We ran LAK on r2SCAN geometries on c-SrTiO3:H (Pm-3m) with H_O on 4.17% of O sites, 2.1×10²¹ cm⁻³ (periodic dopants in the neutral charge state, lattice vectors of the r2SCAN-relaxed undoped host, spin-orbit effects omitted) (remark: not checked against measurements) and found that its penetration of the Fermi level into the conduction band is 0.197 eV.

We ran PW6B95-D3(BJ)//ωB97X-D3(BJ) on NbF5 + BBr3 → NbBrF4 + BBr2F (gas-phase ligand exchange) (remark: not checked against measurements) and found that its enthalpic barrier at 298 K from infinitely separated reactants along the singlet reaction path is -0.9 kJ/mol.

We ran r2SCAN on a W interstitial (W(i)) in monoclinic ZrO2 (#14) and found that its nearest-neighbour W–O distance, charge state -1 is 2.08 angstrom and its nearest-neighbour W–O distance, charge state -2 is 2.10 angstrom.

We ran LAK on r2SCAN geometries on a Ga atom (bonded to 4 O; 3.71 Å from the defect) at an O vacancy with one H 2.3 Å away (charge -1; as H on metal; the missing O was bonded to 2 Ga and 1 Zn; the metals nearest to the vacant site are Ga at 1.6 Å, Ga at 1.8 Å, Zn at 2.5 Å, Zn at 2.9 Å and Zn at 3.3 Å) in amorphous Ga-Zn oxide (Ga:Zn = 1:5) (remark: such values missed their lab check; a learned potential made the glass; metals trap two of the electrons, and in HSE06 such forms are almost never as stable as charge +1) and found that its ⁷¹Ga C_Q is 12.1 MHz.

We ran r2SCAN+rVV10//rev-vdW-DF2 on the dissociation of adsorbed CH2C(O)CHCCH into adsorbed CH2C(O)CHCC and H on the Al/Ru-terminated RuAl(110) surface (remark: the same calculation in rev-vdW-DF2 missed its lab check; the slab's lower magnetic state isn't used) and found that its forward barrier E_a,fwd, referenced to the adsorbed reactant is 0.44 eV.

We ran transition-state theory on r2SCAN+rVV10 on one He atom on free-standing pristine monolayer 1H-MoTe2 (remark: not checked against measurements; rough, by a factor of ten or more; no tunnelling) and found that its per-pore rate of crossing the membrane barrier as log₁₀(r/s⁻¹), from the free gas at 25 °C and 1 bar is -57.5, its log10 of the permeation rate prefactor (s⁻¹ per pore, from the gas phase at 1 bar, 25 °C) is 6.1, its per-pore rate of crossing the membrane barrier as log₁₀(r/s⁻¹), from the free gas at 400 °C and 1 bar is -21.7 and its log10 of the permeation rate prefactor (s⁻¹ per pore, from the gas phase at 1 bar, 400 °C) is 6.5.

When Janus monolayer PbGeS2 of SnS type with Ge–S in the top sublayer and Pb–S in the bottom sublayer (with the polar displacement turned along the zigzag axis, on the polar form's lattice) is calculated with LDA (remark: not checked against measurements), the E − E_polar is 69.78 meV per 4-atom cell.

We ran HISS on an N vacancy with added O near the interface of Si3N4 on the polar faces of GaN (1.4 Å into the amorphous Si3N4 from interface 2, the N face, (000-1), of GaN against Si3N4) (remark: one site in one model; a metastable level in HSE06; the same calculation in HSE06 missed its lab check) and found that its trap energy E_T − E_V for the +1/0 transition, with respect to the GaN valence band is 3.98 eV and its trap energy E_T − E_V for the 0/-1 transition, with respect to the GaN valence band is 1.63 eV.

We ran HSE06 on H_i in the interfacial region of HfO2 on Si(001) (0.8 Å into the amorphous HfO2 from interface 2, the lower (001) face of Si against HfO2, bonded to 1 O at charge +1, bonded to 2 Hf at charge -1) (remark: one site in one model; its depth differs with its charge) and found that its M_tot (spin) for charge state -1 is 0.00 μ_B, its distance from the H atom to its nearest bonded neighbor, Hf, in the -1 charge state is 1.924 angstrom and its IAO partial charge on H (charge state -1) is -0.24 e.

We ran LAK on r2SCAN geometries on an In atom (neighbours O at 2.03, 2.03 and 2.10 Å; H at 1.73 Å; nearest metal Zn at 3.25 Å; 1.73 Å from the defect) at an O vacancy holding one H (charge +1; as H on metal; the missing O was bonded to 2 In and 2 Zn; nearest metals Zn at 2.0 Å, In at 2.1 Å, In at 2.1 Å, Ga at 3.7 Å and Ga at 3.7 Å) in amorphous indium gallium zinc oxide with an atomic ratio of In:Ga:Zn = 5:1:6 (remark: such values missed their lab check, which had only other elements; a learned potential made the glass; includes a lasting rearrangement of the glass) and found that its ¹¹⁵In nuclear quadrupole coupling constant (C_Q) is -266 MHz and its electric-field-gradient (EFG) asymmetry η is 0.80.

When La migration by the vacancy mechanism in HfN (Fm-3m) (on Hf's site, paired with a vacancy of Hf) is calculated with PBEsol on r2SCAN geometries (remark: the same calculation in r2SCAN missed its lab check), the activation energy for diffusion with a frozen-in vacancy concentration is 4.59 eV.

When vacancy-assisted Ir migration in Mo3Si (#223) (substitutional on the Mo site, paired with V_Mo) is calculated with RPBE on r2SCAN geometries (remark: not checked against measurements), the solute–vacancy binding energy (positive = attractive) is 0.79 eV.

We ran r2SCAN on r2SCAN+rVV10 geometries on intact adsorbed HfCp(NMe2)3 on (101) surface of α-cristobalite SiO2 bearing 2.4 trimethylsiloxy and 2.4 OH groups per square nanometer (adsorption density 0.61 nm⁻²) (remark: one of several forms of this termination) and found that its change in the vacuum energy level from the adsorbate-free to the adsorbate-covered surface is 0.09 eV.

When a short-circuited Ru(0001)/Hf0.5Zr0.5O2(111)/Ru(0001) capacitor with a polar Pca2_1 film (6 cation planes thick, ordered alloy, hcp Ru strained to fit the film, abrupt single-domain model, polarization counted from cubic fluorite, with Zn in place of all the outermost cations and 1 O removed for each outermost cation at its top interface, polarized toward the top interface) is calculated with PBEsol with a finer k-mesh on r2SCAN+rVV10 geometries (remark: the same calculation in HSE06 missed its lab check), the electron Schottky barrier height with polarization pointing away from the interface is 1.59 eV, the Φ_n (P pointing toward the interface) is 2.30 eV, the depth of the valence-band maximum below the electrode Fermi level (P away from the interface) is 2.42 eV and the hole Schottky barrier height with polarization pointing toward the interface is 1.71 eV.

When a single copper adatom at an A-type step, with its square microfacet, on Zr(0001) is calculated with r2SCAN+rVV10 (remark: this method missed its lab check on metal adatoms; the slab's magnetism may be an artefact), the adsorption energy at the base of the step, with respect to an isolated atom (negative means binding) is -4.371 eV.

We ran PBEsol on the band of the torsion of CH3 bonded to Si (mixed with the rock of CH3 bonded to Si; one mode per cell) at the reacting site after the step SiMe3(NMe2) → SiMe3* + NMe2* on pristine (010) face of beta-Ga2O3 (computational cell 1.4 nm² in area) (remark: not checked against measurements; the product may have lower forms; less sure, as it couples to atoms that were held) and found that its I_IR per cell (E ⊥ surface) is 0.3 km/mol.